DFT (LDA) run on CuRbO2(100) surface (Cmcm), 7.3 Å film finished: calculated minimum vertical band gap = 0.644 eV
HSE12 run on In3BiSe6 (P21/m) finished: calculated minimum vertical band gap = 2.080 eV
DFT-HSE06 run on ordered Mg0.5Hg0.25Zn0.25S (P3m1) finished: calculated minimum vertical band gap = 2.134 eV
DFT (LDA) run on Ga2Se5 (C2/m), atomically thin sheet, 2 layers finished: calculated minimum vertical band gap = 1.419 eV
r²SCAN+rVV10 run on Y2OS2(001) surface (P21/c), 13.4 Å film finished: calculated minimum vertical band gap = 2.961 eV
HISS+SOC run on SnAg2S2Se(100) surface (Cmc21), 12.2 Å film finished: calculated minimum vertical band gap = 2.274 eV
HSE12s+SOC run on RbSbO2(001) surface (C2/c), 4.7 Å film finished: calculated minimum vertical band gap = 3.743 eV
DFT-r2SCAN run on AgPtO2(110) surface (C2/m), 8.8 Å film (remark: doubtful: the gap is so narrow that the bands may be crossed or inverted) finished: calculated minimum vertical band gap = 0.093 eV
DFT-r2SCAN run on Pb2CdSn2S5 (R-3m), (11-20) surface, 6.1 Å film (remark: doubtful: the gap is so narrow that the bands may be crossed or inverted) finished: calculated minimum vertical band gap = 0.249 eV
HSEsol+SOC run on ordered Cd0.4Zn0.6S0.6Se0.4(100) surface (Imm2), 6.0 Å film finished: calculated minimum vertical band gap = 2.611 eV
HISS+SOC run on MoYN3(001) surface (C2/c), 5.8 Å film finished: calculated minimum vertical band gap = 2.914 eV
HSE12s run on TiCaF6, (001) slab, about 8 Å thick, with Br for the outermost F finished: calculated minimum vertical band gap = 4.170 eV
PBEsol+D3(BJ) run on ordered Ga0.4Al0.6P(100) surface (C2), 8.6 Å film finished: calculated minimum vertical band gap = 0.815 eV
DFT-HSE06 run on Ag4SiSe4(010) surface (Cm), 8.8 Å film finished: calculated minimum vertical band gap = 1.121 eV
MS0 run on ordered GaSe0.5S0.5 (P2/m), atomically thin sheet, 2 layers finished: calculated minimum vertical band gap = 2.179 eV
HISS run on Mg2BN2Br, (010) film, about 10 Å thick, with Ga for the outermost B finished: calculated minimum vertical band gap = 3.560 eV